Q: What does r2SCAN meta-GGA give for In₂CrMnO₆ [P1]?
A: The highest spin moment of any atom is 3.502 μ_B.

Q: What does r2SCAN meta-GGA give for Mn incorporated on the Nb sublattice (site 1 of 2) in Nb₃Ni₅Sb₅ [P1] (1-in-6 replacement) (remark: doubtful: the moment doesn't fit the electron count, so bands are partly filled on this k-mesh)?
A: The net spin magnetisation per cell is 2.113 μ_B and the highest spin moment of any atom is 3.825 μ_B.

Q: What does HSE06 hybrid DFT give for a (110) film of TiV2Mo (about 9 Å thick, with Zr for the outermost Ti)?
A: The electron work function is 4.29 eV.

Q: What does DFT (PBEsol) give for the (001) facet of Ti₄Pd₄Zn [I4/mmm] (5.7-Å-thick slab)?
A: The mean density of states in a window of roughly ±0.2 eV centred on EF is 1.251 states/eV per atom.

Task: estimate the DFT (PBEsol) result for a neutral Rh vacancy in ScRhNi₄ [F4̄3m] (24-atom supercell).
Answer: mean density of states in a window of roughly ±0.4 eV centred on EF 1.453 states/eV per atom, net spin magnetisation per cell 0.001 μ_B and highest spin moment of any atom 0.000 μ_B

Q: What does HSE06 hybrid DFT give for S incorporated on the O sublattice (5-fold site) in Rb₂Sb₂Al₂O₇ [P3̄m1] (1-in-14 replacement)?
A: The computed largest energy gap near the Fermi level is 4.165 eV and the computed E_LUMO − E_HOMO is 4.165 eV.

Task: estimate the v2-sregTM result for the (0001) facet of Ta₂Mo₅ [R3̄m] (19.3-Å-thick slab).
Answer: mean density of states in a window of roughly ±0.2 eV centred on EF 0.607 states/eV per atom

Q: What does DFT-LDA give for Cd substituting for Mg in Mg2Sc2Ag3Zn [P-4m2] (25% Cd)?
A: The mean density of states in a window of roughly ±0.4 eV centred on EF is 0.585 states/eV per atom.